DFT results

perturbation theory (r²SCAN) gives zinc blende beryllium telluride an electronic permittivity, as AMSET was given it of 6.9.
perturbation theory (r²SCAN) predicts that AgBaP (space group P6_3/mmc) has an electronic permittivity, as AMSET was given it of 10.8.
perturbation theory (r²SCAN+U) predicts that Mo2Zn3O9 (space group P2_1/m) has an electronic permittivity, as AMSET was given it of 3.5.
perturbation theory (r²SCAN+U) gives Cu2Sr4O7 (space group P2_1/c) an electronic permittivity, as AMSET was given it of 6.1.
perturbation theory (r²SCAN) predicts that In2ZnCu2S5 (space group Cm) has an electronic permittivity, as AMSET was given it of 8.1.
perturbation theory (r²SCAN) gives ordered Mg0.25Hg0.75S (space group I-42m) (temperature: 900, bands: hse06, carriers: electrons, doping: 19) an electronic permittivity, as AMSET was given it of 7.1.
perturbation theory (r²SCAN) gives LaCdAsO (space group P4/nmm) (temperature: 300, bands: hse06, carriers: holes, doping: 19) an electronic permittivity, as AMSET was given it of 9.1.
perturbation theory (r²SCAN) gives Be2GeSiAs4 (space group I-4) an electronic permittivity, as AMSET was given it of 10.4.
perturbation theory (r²SCAN) gives Hg2Cd2ZnTe5 (space group C2) (temperature: 900, bands: hse06, carriers: holes, doping: 19) an electronic permittivity, as AMSET was given it of 9.7.
perturbation theory (r²SCAN) gives PbBe2GeAs4 (space group I-4) an electronic permittivity, as AMSET was given it of 14.4.
perturbation theory (r²SCAN) gives SnGaAgSe4 (space group I-4) an electronic permittivity, as AMSET was given it of 7.5.
perturbation theory (r²SCAN) gives ordered Sn0.875Ge0.125O2 (space group Immm) an electronic permittivity, as AMSET was given it of 4.1.
perturbation theory (r²SCAN) gives In2MgCu2S5 (space group Cm) an electronic permittivity, as AMSET was given it of 7.3.
perturbation theory (r²SCAN) gives defect chalcopyrite CdAl2Se4 (space group I-4) an electronic permittivity, as AMSET was given it of 5.6.
perturbation theory (r²SCAN) predicts that Sc2SeS2 (space group Immm) has an electronic permittivity, as AMSET was given it of 7.6.
perturbation theory (r²SCAN) predicts that Ag2GaBS4 (space group I-4) (temperature: 600, bands: hse06, carriers: electrons, doping: 19) has an electronic permittivity, as AMSET was given it of 6.7.
perturbation theory (r²SCAN) gives ilmenite-type ZnSnO3 (space group R-3) an electronic permittivity, as AMSET was given it of 4.3.
perturbation theory (r²SCAN) predicts that MgSiAsP (space group Cc) (temperature: 600, bands: hse06, carriers: electrons, doping: 19) has an electronic permittivity, as AMSET was given it of 8.2.
perturbation theory (r²SCAN) predicts that SiTeS (space group P2_1/c) has an electronic permittivity, as AMSET was given it of 5.7.
perturbation theory (r²SCAN+U) gives MoAl2O6 (space group P4_2/mnm) an electronic permittivity, as AMSET was given it of 5.1.
perturbation theory (r²SCAN) predicts that Li5BiS4 (space group Immm) has an electronic permittivity, as AMSET was given it of 5.4.
perturbation theory (r²SCAN) gives PbSbO2Cl (space group Cmcm) an electronic permittivity, as AMSET was given it of 5.3.
perturbation theory (r²SCAN) predicts that Mg2SrP2 (space group P-3m1) has an electronic permittivity, as AMSET was given it of 6.8.
perturbation theory (r²SCAN) gives LaCN2Br (space group P2_1/m) an electronic permittivity, as AMSET was given it of 4.7.